Simulation summary

| formula | symmetry | system | theory | remark | total magnetic moment per atom [μB/atom] |
|---|---|---|---|---|---|
| orthorhombic CrPtPdNi | Cmmm | - | AM05 | - | 0.58 |
| HfVTe₄ | - | two-dimensional structure | GGA-PBEsol | - | 0.24 |
| CrMnAs2 | Pnnm | - | GGA-PBEsol | - | 1.17 |
| rhombohedral MnPd | R3̄m | - | GGA-PBE | not the ground state | 2.11 |
| trigonal Na₂FeO₂F | P3̄m1 | - | r²SCAN | - | 0.00 |
| trigonal Co₅Pd₃SiGe₃ | P3m1 | - | GGA-PBEsol | - | 0.13 |
| trigonal RhCo₄Ni | P3m1 | uniaxial strain ∥ [11̄00]: +0.75% | GGA-PBEsol | - | 1.29 |
| ZnMnTe2 | P-3m1 | - | GGA-PBEsol | not the ground state | 1.14 |